{"compound": "Ti6CoSe2", "space_group": "P-62m", "system": "(10-10) surface, 11.9 Å film", "method": "DFT (r2SCAN)", "electronic DOS in a window of about ±0.2 eV centered on the Fermi energy [states/eV per atom]": 0.747, "spin polarization around the Fermi energy [%]": 13.26, "maximum local spin moment [Bohr magnetons]": 1.015}